Computed values

cubic ZnSe2(100) grown on half-Heusler HoNiSb(100) was studied in r2SCAN+rVV10, where its interfacial work of separation equals 1.89 J/m², its minimum distance across the interface d_min equals 2.33 Å and its interface dipole potential step ΔV equals 0.897 eV.